First-principles data

Compound & Space group & Case & Theory & Remark & E_form [eV per atom] & measured \\
\hline
GeSSe & C2, No. 5 & - & PET-OMAD-S (machine-learned potential) & - & -0.22 & - \\
Mg2SiO4 & Pbam, No. 55 & - & PBEsol & - & -2.81 & Mg2SiO4 (forsterite, Pnma): formation enthalpy -2178 kJ/mol (298 K) \\
LaZrNO2 & Pmma & - & PBEsol & - & -2.75 & - \\
Ga2PI & R3m, No. 160 & - & PET-MAD-S 1.6 (machine-learned potential) & doubtful: it includes the strain energy of another functional's geometry & -0.21 & - \\
Cu3GeO4 & Cm, No. 8 & - & rev-vdW-DF2 & - & -0.71 & - \\
TiCrC2 & R-3m, No. 166 & - & MACE-MPA-0 (machine-learned potential) & - & -0.47 & - \\
Ga3As2Sb & P2/m & - & r2SCAN & - & 0.02 & - \\
Cd2Zn2SSe3 & Pm, No. 6 & - & LDA & doubtful: it includes the strain energy of another functional's geometry & -0.60 & - \\
CaNi4S8 & R-3m & - & PET-OMat-S (machine-learned potential) & not the ground state & -0.47 & - \\
CdZnAl4O8 & Cm & - & PBE+D3(BJ) & doubtful: it includes the strain energy of another functional's geometry & -2.42 & - \\
Al3B3N4P2 & Amm2, No. 38 & - & PET-OMat-S+D3(BJ) (machine-learned potential) & - & -0.51 & - \\
HfSSe & - & ultrathin sheet & LDA & - & -1.47 & - \\
InAlPAs & Pmm2, No. 25 & - & PET-MAD-S 1.6 (machine-learned potential) & - & -0.51 & - \\
Li4BN2Cl & P4/mmm, No. 123 & - & PBE & - & -0.88 & - \\
Si3Ge3N8 & R3 & - & PET-OMat-S+D3(BJ) (machine-learned potential) & - & -0.67 & - \\
SrRuO3 & Cmcm, No. 63 & - & PBE & doubtful: it includes the strain energy of another functional's geometry & -1.76 & - \\
MoAs2 & I4/mmm, No. 139 & - & rev-vdW-DF2 & - & 0.09 & - \\
AuGa & P3m1, No. 156 & - & revTPSS & doubtful: it includes the strain energy of another functional's geometry & -0.05 & - \\
In3Ga4AlP8 & Pm, No. 6 & - & PET-OMat-S (machine-learned potential) & - & -0.36 & - \\
Mo6AlSi & Pm-3 & - & SevenNet-l3i5 (machine-learned potential) & - & -0.32 & - \\
Sr2CoAg & P4/mmm, No. 123 & - & PET-OMat-S (machine-learned potential) & - & 0.19 & - \\
KAlF4 & I-4m2, No. 119 & - & PET-MAD-S 1.6+D3(BJ) (machine-learned potential) & - & -3.55 & - \\
Li5GeP3 & C2/c, No. 15 & - & PBE & - & -0.54 & - \\
NbReSe3Te & P3m1, No. 156 & - & PET-OMat-S (machine-learned potential) & doubtful: it includes the strain energy of another functional's geometry & -0.36 & - \\